Computed values

- MgYSc2Zn4 [R-3m]: r2SCAN a 4.721 Å, lattice constant c 23.94 Å
- Fe4Co3 [R-3m]: r2SCAN a 4.011 Å, lattice constant c 17.22 Å, density 8.308 g/cc, average nearest-neighbor distance 2.438 Å, smallest interatomic separation 2.429 Å